Simulation summary

Formula & Space group & System & Theory & Result \\
\hline
bct indium & - & - & DFT-PBEsol & density of states within about 0.2 eV of the Fermi level 0.439 states/eV per atom; mean Fermi velocity 15.31 10⁵ m/s \\
hexagonal HfWN2 & P-6m2, No. 187 & shear strain of +3.38% between the [0001] and [11-20] directions & DFT (LDA) & density of states within about 0.2 eV of the Fermi level 0.355 states/eV per atom; mean Fermi velocity 2.778 10⁵ m/s; energy relative to the unstrained cell 6.593 meV/atom; shear stress 5.826 GPa \\
rocksalt vanadium monoxide & Fm-3m, No. 225 & - & DFT (LDA) & density of states within about 0.2 eV of the Fermi level 1.148 states/eV per atom; mean Fermi velocity 4.493 10⁵ m/s \\
tetragonal Hf2TiVN4 & P4mm, No. 99 & - & DFT (LDA) & density of states within about 0.2 eV of the Fermi level 0.512 states/eV per atom \\